{"compound": "trigonal Au2AgSn2", "space_group": "No. 156", "method": "PBE", "average volume per atom [Å³ per atom]": 23}